Formula & System & Functional & Remark & Harmonic wavenumber [cm-1] \\
\hline
(101) surface of α-cristobalite SiO$_{2}$ with 4.9 Q³ silanols/nm² & band of the bend of OH bonded to Hf and Si (one mode per cell) at the reacting site before the step O-HfCl3* + O → O-HfOCl2* + Cl (earlier: HfCl4 binds at O-H and loses Cl as HCl), A$_{cell}$ = 1.6 nm² & DFT (PBEsol) & such values missed their lab check in r2SCAN+rVV10 & 1152 \\